DFT results

crystal; system; functional; remark; base-10 logarithm of the oxidized-Cu-to-SiOCH uptake rate ratio at 150 °C; base-10 logarithm of the oxidized-Cu-to-SiOCH uptake rate ratio at 250 °C; base-10 logarithm of the oxidized-Cu-to-SiOCH uptake rate ratio at 350 °C
model native CuO_x surface (Cu2O(100), 5.6 bridge-bonded OH per nm²) relative to a model SiOCH surface (methylated amorphous SiO2, 2.8 Si-CH3 and 1.4 OH per nm²); "initial uptake of bis(ethylcyclopentadienyl)ruthenium after the inhibitor butylphosphonic acid (100 Pa; a full layer wherever it stays), partial pressure of the precursor: 10 Pa"; transition-state theory on HSE06-D3(BJ)//r2SCAN+rVV10 (no better than guessing on published processes); "r2SCAN+rVV10 missed its lab check on sticking probabilities; first steps on ideal surfaces, not a film's selectivity; one patch of a glass that a learned potential made; the slab may have a lower form; this approach missed its lab check on selectivity; uptake on oxidised Cu is rough"; -81.3; -65.6; -55.0